At the r2SCAN molecular dynamics level, one impact of a neutral 6.8 eV Xe atom on clean Pt(111) surface (incident at 30° from the normal, on a line that passes 1.75 Å from Pt at the top and 1.50 Å from Pt at the top, slab at 0 K, depths below the host's highest atom, negative above it) (remark: one trajectory, not a mean) shows a ΔE_pot(t = 1.3 fs) of -0.06 eV, a ΔE_pot(t = 24 fs) of -0.11 eV, a ΔE_pot(t = 44.4 fs) of -0.12 eV, a ΔE_pot(t = 64.9 fs) of 0.13 eV, a ΔE_pot(t = 86.4 fs) of 1.70 eV and a ΔE_pot(t = 96.3 fs) of 2.56 eV.